Computed values

Calculations on the (11-20) surface of LiSrP (P63/mmc) (10.9 Å film) with TASK yield a calculated energy gap of 2.50 eV.
With MS0, we obtain for CsAsH (C2/m) a hole conductivity effective mass (directional harmonic mean) of 0.650 m_0.
Calculations on the (100) surface of Sr2CoWO6 (I4/m) (11.0 Å film) with r2SCAN+rVV10 (remark: not the ground state) yield a maximum site-projected spin moment of 2.547 μ_B.
Calculations on Pd on the Ga site (Pd(Ga)) (site 1 of 2) in CaGa4O7 (C2/c) (x_Pd = 12.5%) with r2SCAN+D3(BJ)-ATM yield a total spin moment per cell of 1 μ_B and a maximum site-projected spin moment of 0.510 μ_B.